r²SCAN+rVV10 run on slab model of the tetragonal ZrO2 (112) surface (P42/nmc, free-standing, 8 cation layers), indexed on a 3.6 × 3.6 × 5.2 Å cell, with 1 HCl taken up on each face per 37 Å² cell (remark: not checked against measurements; it may have no barrier to the lower form; sensitive to the arrangement of H; only metastable) finished: average cation Bader charge in cation layer 1 (counted from the surface with the higher vacuum level) = 2.63 e, average cation Bader charge in cation layer 2 (counted from the surface with the higher vacuum level) = 2.66 e, average cation Bader charge in cation layer 3 (counted from the surface with the higher vacuum level) = 2.69 e, average cation Bader charge in cation layer 4 (counted from the surface with the higher vacuum level) = 2.68 e, average cation Bader charge in cation layer 5 (counted from the surface with the higher vacuum level) = 2.68 e, average cation Bader charge in cation layer 6 (counted from the surface with the higher vacuum level) = 2.69 e
r²SCAN+rVV10 run on freestanding (111)-oriented Hf0.5Zr0.5O2 thin film 6 cation layers thick, cut from the ferroelectric orthorhombic Pca2_1 phase, polar axis c, Hf and Zr in alternate planes, with 1 × (OH⁻ added on the positive face and H⁺ added on the negative face) per 45 Å² cell (remark: not checked against measurements) finished: ⟨q_Bader⟩ of cations in cation layer 1 (numbered from the surface that P points to) = 2.65 e, ⟨q_Bader⟩ of cations in cation layer 2 (numbered from the surface that P points to) = 2.67 e, ⟨q_Bader⟩ of cations in cation layer 3 (numbered from the surface that P points to) = 2.67 e, ⟨q_Bader⟩ of cations in cation layer 4 (numbered from the surface that P points to) = 2.67 e, ⟨q_Bader⟩ of cations in cation layer 5 (numbered from the surface that P points to) = 2.68 e, ⟨q_Bader⟩ of cations in cation layer 6 (numbered from the surface that P points to) = 2.65 e